Relaxed structures from a DFT study of Ge on Si's site at the perfect screw dislocation in Si (Fd-3m)

They can include metastable forms and reference structures, such as a clean host or a free molecule. Learned potentials proposed many of the starting structures, and made any amorphous part.

The defect in the dipole's cell (GeSi575), relaxed in r2SCAN:
576
Lattice="20.3435 -18.8596 1.9249 19.8426 18.8596 -1.9245 0 0 15.3992" pbc="T T T"
Si 28.891 9.815 -0.956
Si 13.285 8.966 -0.688
Si 26.656 9.075 -0.733
Si 13.28 6.61 -0.624
Si 15.504 9.773 -0.55
Si 24.412 13.009 -0.573
Si 17.763 5.877 -0.459
Si 24.436 5.933 -0.534
Si 19.973 9.04 -0.491
Si 22.195 9.846 -0.534
Si 15.504 12.13 -0.518
Si 22.188 12.204 -0.483
Si 19.981 6.684 -0.449
Si 17.722 12.934 -0.443
Si 17.791 3.523 -0.319
Si 17.702 15.289 -0.312
Si 19.913 16.105 -0.29
Si 13.569 -0.453 0.049
Si 15.733 0.364 -0.028
Si 39.063 0.387 0.01
Si 19.852 18.457 -0.044
Si 5.596 0.442 0.081
Si 28.791 0.532 0.285
Si 24.644 -3.503 0.397
Si 13.503 -2.812 0.359
Si 5.487 2.786 0.358
Si 34.526 3.47 0.389
Si 26.868 -2.699 0.537
Si 32.308 2.647 0.51
Si 11.319 -3.702 0.643
Si 7.718 3.51 0.608
Si 11.307 -6.021 0.718
Si 7.711 5.884 0.704
Si 29.145 -6.671 0.84
Si 30.018 6.673 0.846
Si 30.023 9.031 0.921
Si 9.055 -6.686 1.043
Si 9.926 9.017 0.972
Si 9.926 6.653 1.051
Si 31.36 -5.902 1.187
Si 27.757 3.692 1.245
Si 27.766 6.01 1.171
Si 12.162 9.761 1.193
Si 25.546 9.85 1.241
Si 31.353 -3.527 1.282
Si 14.409 5.846 1.348
Si 25.545 12.214 1.302
Si 6.763 -2.664 1.379
Si 12.204 2.678 1.351
Si 16.632 6.646 1.441
Si 23.323 6.71 1.405
Si 16.626 9.002 1.391
Si 23.318 9.067 1.374
Si 18.847 9.807 1.434
Si 14.381 12.912 1.395
Si 4.545 -3.487 1.501
Si 33.585 -2.803 1.532
Si 25.565 2.833 1.526
Si 14.425 3.487 1.493
Si 21.104 5.905 1.483
Si 18.838 12.162 1.477
Si 21.056 12.969 1.466
Si 10.285 -0.549 1.603
Si 18.914 2.736 1.639
Si 21.125 3.548 1.616
Si 21.029 15.322 1.606
Si 33.477 -0.459 1.809
Ge 25.487 0.439 1.843
Si 23.294 -0.398 1.92
Si 2.198 0.417 1.907
Si 12.404 0.354 1.883
Si 18.986 0.385 1.905
Si 35.701 0.359 1.91
Si 16.78 -0.431 1.955
Si 6.676 -0.339 2.028
Si 19.158 -16.121 2.18
Si 21.369 -15.305 2.202
Si 21.273 -3.546 2.21
Si 16.831 -2.784 2.187
Si 21.348 -12.95 2.333
Si 19.086 -6.703 2.339
Si 21.304 -5.898 2.35
Si 14.619 -3.589 2.29
Si 23.482 -2.732 2.257
Si 35.656 2.703 2.264
Si 4.362 3.575 2.285
Si 16.881 -12.221 2.372
Si 23.567 -12.147 2.408
Si 16.874 -9.863 2.423
Si 23.566 -9.789 2.441
Si 19.096 -9.059 2.381
Si 14.632 -5.944 2.42
Si 14.658 -13.027 2.463
Si 25.791 -6.627 2.515
Si 10.154 -2.773 2.511
Si 12.415 -9.09 2.622
Si 25.786 -8.982 2.579
Si 12.417 -6.741 2.63
Si 28.041 -3.495 2.585
Si 31.153 3.479 2.555
Si 28.028 -5.863 2.704
Si 8.813 2.868 2.655
Si 31.152 5.845 2.695
Si 28.809 0.558 2.811
Si 8.71 0.562 2.931
Si 28.893 9.829 2.9
Si 7.935 -5.867 3.035
Si 11.059 5.85 3.044
Si 32.509 -6.748 3.11
Si 28.905 2.865 3.084
Si 26.663 9.075 3.145
Si 7.946 -3.498 3.154
Si 30.25 -2.772 3.229
Si 11.061 3.484 3.184
Si 13.284 6.636 3.232
Si 26.662 6.717 3.158
Si 13.278 8.998 3.168
Si 24.436 5.939 3.331
Si 15.504 9.781 3.3
Si 22.192 9.839 3.314
Si 15.498 12.137 3.332
Si 24.409 12.999 3.265
Si 34.713 -3.591 3.449
Si 17.757 5.869 3.389
Si 19.976 6.678 3.398
Si 19.97 9.034 3.356
Si 22.187 12.196 3.364
Si 17.717 12.941 3.409
Si 3.395 -2.718 3.483
Si 15.564 2.698 3.475
Si 17.78 3.513 3.526
Si 24.453 3.587 3.456
Si 17.694 15.297 3.542
Si 36.925 -2.785 3.553
Si 22.245 2.768 3.562
Si 19.905 16.108 3.565
Si 26.792 -0.348 3.739
Si 3.242 -0.377 3.821
Si 36.876 -0.432 3.784
Si 15.604 0.356 3.83
Si 22.28 0.417 3.837
Si 39.082 0.385 3.835
Si 19.832 18.458 3.83
Si 13.379 -0.459 3.931
Si 20.093 -0.403 3.863
Si 5.407 0.437 3.899
Si 32.503 0.355 3.857
Si 22.495 -16.093 4.101
Si 18.031 -15.345 4.139
Si 17.95 -3.57 4.127
Si 20.161 -2.755 4.106
Si 30.386 -0.55 4.137
Si 24.637 -3.487 4.245
Si 13.489 -2.804 4.209
Si 5.473 2.796 4.21
Si 18.007 -12.989 4.276
Si 24.688 -12.93 4.336
Si 20.227 -12.18 4.267
Si 20.221 -9.823 4.308
Si 15.754 -6.727 4.332
Si 22.438 -6.658 4.3
Si 17.972 -5.925 4.257
Si 34.519 3.486 4.251
Si 13.539 -12.243 4.434
Si 15.757 -9.084 4.364
Si 22.443 -9.017 4.351
Si 24.661 -5.849 4.396
Si 26.861 -2.672 4.368
Si 32.298 2.679 4.39
Si 26.911 -12.149 4.507
Si 13.539 -9.89 4.5
Si 26.911 -9.794 4.52
Si 11.258 -3.526 4.458
Si 7.658 3.686 4.495
Si 11.266 -5.901 4.554
Si 7.67 6.005 4.57
Si 29.148 -6.685 4.695
Si 30.019 6.651 4.687
Si 29.14 -9.043 4.767
Si 9.93 9.026 4.824
Si 30.02 9.014 4.764
Si 9.051 -6.668 4.902
Si 9.923 6.668 4.896
Si 31.401 -6.022 5.021
Si 27.804 5.884 5.034
Si 31.413 -3.703 5.096
Si 27.811 3.51 5.131
Si 12.159 9.777 5.071
Si 25.531 9.873 5.089
Si 6.772 -2.696 5.199
Si 12.214 2.649 5.228
Si 14.409 5.833 5.195
Si 16.627 9 5.239
Si 23.312 9.07 5.226
Si 25.531 12.227 5.155
Si 4.551 -3.503 5.338
Si 14.433 3.47 5.347
Si 21.096 5.908 5.333
Si 16.631 6.641 5.291
Si 23.313 6.714 5.259
Si 18.849 9.806 5.282
Si 18.843 12.163 5.322
Si 14.383 12.914 5.255
Si 21.063 12.972 5.313
Si 33.598 -2.812 5.38
Si 25.579 2.787 5.378
Si 8.691 0.532 5.452
Si 18.906 2.737 5.485
Si 21.118 3.553 5.463
Si 21.04 15.329 5.451
Si 33.666 -0.454 5.691
Si 6.572 -0.372 5.732
Si 18.963 0.385 5.734
Si 25.69 0.443 5.663
Si 16.775 -0.435 5.76
Si 23.464 -0.374 5.759
Si 2.196 0.415 5.806
Si 35.831 0.361 5.769
Si 12.301 0.324 5.877
Si 19.166 -16.125 6.025
Si 21.377 -15.314 6.048
Si 16.823 -2.785 6.027
Si 14.613 -3.595 6.135
Si 21.289 -3.53 6.064
Si 23.505 -2.716 6.116
Si 35.676 2.701 6.106
Si 4.358 3.574 6.141
Si 21.354 -12.958 6.181
Si 16.883 -12.213 6.225
Si 19.099 -9.051 6.234
Si 19.093 -6.694 6.192
Si 21.313 -5.887 6.202
Si 14.661 -13.016 6.324
Si 23.573 -12.154 6.258
Si 16.878 -9.855 6.276
Si 23.566 -9.798 6.29
Si 14.63 -5.95 6.261
Si 12.407 -9.091 6.444
Si 25.793 -9.016 6.422
Si 12.408 -6.733 6.432
Si 25.786 -6.653 6.359
Si 28.011 -3.506 6.41
Si 8.822 2.755 6.362
Si 31.124 3.481 6.434
Si 28.012 -5.871 6.549
Si 10.164 -2.883 6.504
Si 31.135 5.85 6.553
Si 30.361 -0.58 6.658
Si 28.891 9.814 6.744
Si 10.267 -0.577 6.781
Si 7.918 -5.862 6.894
Si 30.258 -2.886 6.935
Si 11.043 5.846 6.887
Si 32.503 -6.728 7.008
Si 7.916 -3.497 7.033
Si 11.03 3.478 7.005
Si 26.653 6.725 6.959
Si 13.285 8.966 7.012
Si 26.656 9.074 6.967
Si 28.915 2.756 7.077
Si 13.28 6.61 7.075
Si 15.504 9.773 7.149
Si 24.412 13.01 7.126
Si 17.763 5.877 7.241
Si 24.438 5.928 7.169
Si 19.973 9.04 7.209
Si 22.194 9.847 7.167
Si 15.504 12.13 7.182
Si 22.188 12.205 7.217
Si 34.71 -3.592 7.305
Si 3.414 -2.72 7.325
Si 15.581 2.706 7.334
Si 24.45 3.572 7.298
Si 19.981 6.684 7.252
Si 17.723 12.934 7.257
Si 36.92 -2.783 7.414
Si 22.238 2.767 7.403
Si 17.791 3.523 7.381
Si 17.702 15.289 7.388
Si 19.913 16.105 7.409
Si 32.395 0.322 7.562
Si 22.288 0.414 7.634
Si 13.569 -0.453 7.75
Si 3.372 -0.376 7.679
Si 20.081 -0.403 7.685
Si 26.665 -0.372 7.709
Si 36.874 -0.434 7.683
Si 15.732 0.364 7.673
Si 39.063 0.387 7.709
Si 19.852 18.457 7.655
Si 5.596 0.442 7.78
Si 22.489 -16.091 7.962
Si 18.042 -15.339 7.983
Si 17.942 -3.565 7.973
Si 20.154 -2.753 7.951
Si 28.785 0.532 7.985
Si 18.014 -12.985 8.123
Si 20.232 -12.179 8.113
Si 22.438 -6.663 8.149
Si 17.965 -5.921 8.106
Si 24.645 -3.505 8.097
Si 13.503 -2.812 8.059
Si 5.487 2.786 8.058
Si 34.526 3.47 8.088
Si 24.69 -12.93 8.195
Si 20.223 -9.824 8.156
Si 15.751 -9.082 8.215
Si 22.444 -9.019 8.199
Si 15.746 -6.725 8.183
Si 24.661 -5.863 8.243
Si 26.866 -2.696 8.24
Si 32.307 2.647 8.21
Si 13.525 -12.231 8.287
Si 13.524 -9.867 8.348
Si 11.318 -3.702 8.343
Si 7.718 3.509 8.308
Si 26.905 -12.129 8.405
Si 26.909 -9.778 8.398
Si 11.306 -6.021 8.418
Si 7.711 5.884 8.404
Si 29.145 -6.672 8.541
Si 30.015 6.669 8.545
Si 29.145 -9.036 8.619
Si 30.022 9.028 8.62
Si 9.055 -6.687 8.743
Si 9.926 9.016 8.672
Si 9.926 6.652 8.751
Si 31.36 -5.902 8.887
Si 27.751 3.684 8.945
Si 27.763 6.004 8.87
Si 12.162 9.76 8.893
Si 25.546 9.849 8.94
Si 31.353 -3.527 8.982
Si 14.409 5.846 9.047
Si 25.545 12.214 9.001
Si 6.763 -2.664 9.078
Si 12.204 2.678 9.05
Si 16.632 6.646 9.14
Si 23.324 6.708 9.105
Si 16.626 9.002 9.091
Si 23.318 9.066 9.074
Si 18.846 9.807 9.133
Si 14.381 12.912 9.095
Si 4.545 -3.487 9.201
Si 33.584 -2.803 9.232
Si 25.565 2.795 9.229
Si 14.424 3.487 9.193
Si 21.104 5.904 9.183
Si 18.838 12.162 9.177
Si 21.056 12.969 9.166
Si 10.284 -0.55 9.302
Si 18.915 2.736 9.339
Si 21.127 3.547 9.316
Si 21.028 15.323 9.306
Si 33.475 -0.458 9.509
Si 25.499 0.435 9.541
Si 23.335 -0.381 9.618
Si 2.199 0.417 9.607
Si 12.403 0.354 9.583
Si 18.988 0.386 9.605
Si 35.7 0.359 9.609
Si 16.781 -0.431 9.655
Si 6.676 -0.339 9.727
Si 19.158 -16.121 9.88
Si 21.369 -15.305 9.901
Si 21.278 -3.54 9.909
Si 16.831 -2.784 9.886
Si 21.348 -12.95 10.032
Si 19.088 -6.7 10.038
Si 21.307 -5.894 10.049
Si 14.619 -3.589 9.99
Si 23.489 -2.723 9.956
Si 35.656 2.703 9.964
Si 4.362 3.575 9.984
Si 16.882 -12.221 10.072
Si 23.566 -12.147 10.108
Si 16.875 -9.862 10.123
Si 23.566 -9.789 10.14
Si 19.097 -9.057 10.081
Si 14.631 -5.944 10.119
Si 14.658 -13.026 10.162
Si 25.791 -6.628 10.215
Si 10.154 -2.774 10.211
Si 12.414 -9.091 10.322
Si 25.786 -8.983 10.278
Si 12.417 -6.743 10.329
Si 28.041 -3.496 10.284
Si 31.154 3.48 10.255
Si 28.028 -5.864 10.404
Si 8.813 2.868 10.355
Si 31.152 5.845 10.394
Si 28.804 0.56 10.507
Si 8.71 0.562 10.631
Si 28.893 9.828 10.6
Si 7.934 -5.867 10.735
Si 11.059 5.85 10.744
Si 32.509 -6.748 10.81
Si 28.906 2.865 10.784
Si 26.663 9.073 10.845
Si 7.946 -3.498 10.854
Si 30.249 -2.772 10.928
Si 11.061 3.483 10.883
Si 13.284 6.635 10.932
Si 26.662 6.716 10.857
Si 13.278 8.998 10.868
Si 24.439 5.933 11.028
Si 15.504 9.781 11
Si 22.191 9.84 11.012
Si 15.498 12.137 11.032
Si 24.409 12.999 10.965
Si 34.713 -3.592 11.149
Si 17.756 5.869 11.088
Si 19.976 6.677 11.097
Si 19.97 9.034 11.056
Si 22.187 12.197 11.063
Si 17.717 12.941 11.109
Si 3.395 -2.718 11.183
Si 15.564 2.698 11.175
Si 17.78 3.513 11.226
Si 24.455 3.578 11.153
Si 17.694 15.297 11.242
Si 36.925 -2.785 11.252
Si 22.245 2.768 11.263
Si 19.905 16.109 11.265
Si 26.769 -0.341 11.409
Si 3.242 -0.377 11.521
Si 36.876 -0.432 11.483
Si 15.604 0.356 11.528
Si 22.291 0.417 11.532
Si 39.083 0.385 11.534
Si 19.832 18.459 11.53
Si 13.379 -0.459 11.63
Si 20.101 -0.402 11.559
Si 5.407 0.437 11.599
Si 32.5 0.355 11.556
Si 22.495 -16.093 11.8
Si 18.031 -15.345 11.838
Si 17.951 -3.57 11.826
Si 20.162 -2.754 11.805
Si 30.381 -0.549 11.836
Si 24.636 -3.487 11.943
Si 13.489 -2.804 11.908
Si 5.473 2.796 11.91
Si 18.007 -12.988 11.976
Si 24.688 -12.931 12.035
Si 20.227 -12.18 11.967
Si 20.221 -9.822 12.008
Si 15.755 -6.727 12.032
Si 22.438 -6.658 11.999
Si 17.973 -5.924 11.957
Si 34.519 3.487 11.95
Si 13.539 -12.243 12.134
Si 15.757 -9.084 12.064
Si 22.443 -9.017 12.05
Si 24.661 -5.85 12.095
Si 26.856 -2.667 12.062
Si 32.298 2.68 12.089
Si 26.911 -12.149 12.207
Si 13.539 -9.89 12.2
Si 26.911 -9.794 12.22
Si 11.258 -3.527 12.157
Si 7.658 3.686 12.195
Si 11.266 -5.902 12.254
Si 7.67 6.005 12.27
Si 29.149 -6.687 12.393
Si 30.02 6.651 12.386
Si 29.141 -9.044 12.467
Si 9.93 9.026 12.524
Si 30.02 9.015 12.463
Si 9.05 -6.668 12.601
Si 9.923 6.668 12.596
Si 31.401 -6.022 12.72
Si 27.804 5.885 12.734
Si 31.413 -3.703 12.795
Si 27.812 3.51 12.83
Si 12.159 9.777 12.77
Si 25.531 9.873 12.788
Si 6.773 -2.696 12.899
Si 12.214 2.649 12.928
Si 14.409 5.833 12.895
Si 16.627 9 12.939
Si 23.312 9.07 12.923
Si 25.531 12.227 12.854
Si 4.551 -3.503 13.038
Si 14.433 3.47 13.046
Si 21.096 5.907 13.032
Si 16.632 6.641 12.99
Si 23.313 6.714 12.954
Si 18.849 9.806 12.981
Si 18.843 12.163 13.022
Si 14.383 12.914 12.954
Si 21.063 12.972 13.013
Si 33.598 -2.812 13.079
Si 25.58 2.787 13.079
Si 8.691 0.532 13.152
Si 18.906 2.737 13.184
Si 21.117 3.552 13.163
Si 21.04 15.329 13.151
Si 33.666 -0.454 13.389
Si 6.572 -0.372 13.432
Si 18.963 0.385 13.428
Si 25.691 0.442 13.354
Si 16.775 -0.435 13.456
Si 23.464 -0.374 13.461
Si 2.196 0.415 13.506
Si 35.831 0.361 13.467
Si 12.301 0.324 13.577
Si 19.166 -16.125 13.724
Si 21.377 -15.314 13.747
Si 16.823 -2.785 13.726
Si 14.613 -3.595 13.834
Si 21.289 -3.53 13.764
Si 23.505 -2.716 13.814
Si 35.676 2.701 13.805
Si 4.358 3.575 13.84
Si 21.354 -12.958 13.88
Si 16.883 -12.212 13.925
Si 19.099 -9.051 13.933
Si 19.093 -6.694 13.892
Si 21.313 -5.887 13.901
Si 14.661 -13.016 14.023
Si 23.573 -12.154 13.957
Si 16.878 -9.855 13.975
Si 23.566 -9.798 13.989
Si 14.631 -5.949 13.96
Si 12.407 -9.09 14.143
Si 25.793 -9.015 14.122
Si 12.408 -6.733 14.131
Si 25.787 -6.653 14.058
Si 28.011 -3.505 14.105
Si 8.822 2.755 14.061
Si 31.125 3.482 14.134
Si 28.012 -5.87 14.245
Si 10.164 -2.883 14.204
Si 31.136 5.851 14.253
Si 30.366 -0.58 14.357
Si 10.267 -0.577 14.481
Si 7.918 -5.862 14.594
Si 30.258 -2.886 14.634
Si 11.042 5.846 14.587
Si 32.503 -6.728 14.708
Si 7.916 -3.497 14.733
Si 11.03 3.478 14.705
Si 26.653 6.726 14.658
Si 28.917 2.757 14.777
Si 34.71 -3.592 15.005
Si 3.414 -2.72 15.025
Si 15.58 2.706 15.034
Si 24.446 3.58 14.992
Si 36.92 -2.783 15.113
Si 22.236 2.767 15.103
Si 32.399 0.322 15.261
Si 22.278 0.412 15.33
Si 3.372 -0.376 15.379
Si 20.073 -0.404 15.382
Si 26.683 -0.382 15.385
Si 36.874 -0.434 15.382
Si 20.152 -2.755 15.65
Si 22.489 -16.091 15.661
Si 18.042 -15.339 15.683
Si 17.94 -3.566 15.672
Si 18.014 -12.985 15.823
Si 20.232 -12.179 15.812
Si 22.438 -6.663 15.849
Si 17.965 -5.922 15.806
Si 24.69 -12.929 15.895
Si 20.223 -9.824 15.856
Si 15.752 -9.082 15.915
Si 22.444 -9.02 15.898
Si 15.745 -6.725 15.883
Si 24.661 -5.862 15.942
Si 13.526 -12.23 15.987
Si 13.524 -9.866 16.048
Si 26.905 -12.128 16.105
Si 26.909 -9.778 16.097
Si 29.145 -9.034 16.319
